| Crystal | Symmetry | System | Theory | Result |
|---|---|---|---|---|
| potassium niobium oxide | Pm-3m | +1% (001) biaxial strain | mBJ | theoretical minimum direct band gap 2.927 eV |
| LaOs3Si2 | P6/mmm | - | PBEsol | cell volume per atom 16.6 Å^3/atom |
| GeSiC2 | R3m | -0.5% (11-20) biaxial strain | GFN1-xTB (tight binding) | cell volume per atom 11.7 Å^3/atom |
| BiP | F-43m | - | PBEsol | density of electronic states g(E) within roughly 0.2 eV on either side of the Fermi level 0.455 states/eV per atom; energy relative to the R3m phase 353.7 meV per atom |